Computed values

Compound & Functional & Remark & Result \\
\hline
Rh(001)/baddeleyite-type HfO$_2$(−111) interface & r2SCAN+rVV10 with HSE06 band edges & - & electron barrier 2.51 eV \\
Ti$_5$Si$_3$(0001) [P6$_3$/mcm]/C(111) [Fd-3m] interface & r2SCAN+rVV10 with HSE06 band edges & this method failed a lab check: a barrier's change between two metals on one substrate & electron barrier 3.98 eV; hole barrier 1.32 eV \\
Cmcm CrB(010) on R-3m CuGaO2(01-12) & r2SCAN+rVV10 with HSE06 band edges & this method failed a lab check: a barrier's change between two metals on one substrate & electron barrier 0.660 eV; hole barrier 1.78 eV \\
Sn(100) [I4$_1$/amd]/SrTiO$_3$(100) [Pm-3m] interface & r2SCAN+rVV10 with HSE06 band edges & this method failed a lab check: a barrier's change between two metals on one substrate & electron barrier 0.448 eV; hole barrier 2.89 eV \\
MnPd(001) [P4/mmm]/BaTiO$_3$(100) [Amm2] interface & r2SCAN+rVV10 with HSE06 band edges & this method failed a lab check: a barrier's change between two metals on one substrate & electron barrier 0.382 eV; hole barrier 3.13 eV \\
Ir(111)/polar orthorhombic hafnia-type HfO$_2$(110) interface & r2SCAN+rVV10 with HSE06 band edges & - & electron barrier 3.21 eV \\
I41/amd MoB(001) on F-43m InSb(110) & r2SCAN+rVV10 with HSE06 band edges & this method failed a lab check: a barrier's change between two metals on one substrate & electron barrier -0.472 eV; hole barrier 0.561 eV \\
TbAs(100) [Fm-3m]/Na$_2$PtO$_2$(001) [Immm] interface, fit 2 & r2SCAN+rVV10 with HSE06 band edges & this method failed a lab check: a barrier's change between two metals on one substrate; 4f levels left out & electron barrier 1.61 eV; hole barrier 1.57 eV \\
Ni$_2$Si(100) [Pnma]/SrMoO$_4$(112) [I4$_1$/a] interface & r2SCAN+rVV10 with HSE06 band edges & this method failed a lab check: a barrier's change between two metals on one substrate & electron barrier 0.694 eV; hole barrier 4.49 eV \\
Fm-3m Pt(111) on R-3m CaUO4(01-12) & r2SCAN+rVV10 with HSE06 band edges & this method failed a lab check: a barrier's change between two metals on one substrate & electron barrier 0.652 eV; hole barrier 2.93 eV \\
RuAl(100) [Pm-3m]/Y$_2$Si$_2$O$_7$(110) [C2/m] interface, fit 2 & r2SCAN+rVV10 with HSE06 band edges & this method failed a lab check: a barrier's change between two metals on one substrate & electron barrier 2.44 eV; hole barrier 4.18 eV \\
Ge$_{0.6}$Sc$_{0.4}$O$_{1.8}$/GaN interface & r2SCAN with hybrid band edges & a learned potential made the glass; this method failed a lab check: barrier for electrons & electron barrier 1.56 eV \\
NbRu(110) [P4/mmm]/TiO$_2$(101) [I4$_1$/amd] interface & r2SCAN+rVV10 with HSE06 band edges & this method failed a lab check: a barrier's change between two metals on one substrate & electron barrier 0.207 eV; hole barrier 3.39 eV \\
Al(111) [Fm-3m]/Rb$_2$O(111) [Fm-3m] interface & r2SCAN+rVV10 with HSE06 band edges & this method failed a lab check: a barrier's change between two metals on one substrate & electron barrier 2.02 eV; hole barrier 0.724 eV \\
P4/mmm TaRu(111) on I4/mcm BaTe2(101) & r2SCAN+rVV10 with HSE06 band edges & this method failed a lab check: a barrier's change between two metals on one substrate & electron barrier 1.18 eV; hole barrier -0.100 eV \\
Ti(0001) [P6$_3$/mmc]/YScO$_3$(100) [Pnma] interface & r2SCAN+rVV10 with HSE06 band edges & this method failed a lab check: a barrier's change between two metals on one substrate & electron barrier 1.54 eV; hole barrier 4.76 eV \\